Computed values

N2H4 adsorbed on bare α-quartz SiO2(0001) with siloxane-bridge termination, coverage 0.70 per nm², intact
functional: r2SCAN+rVV10
shortest N_ads–Si_surf bond distance: 2.09 Å
maximum adsorption-induced N–N bond length change: 0.023 Å
largest change in N-H bond length on adsorption: 0.008 Å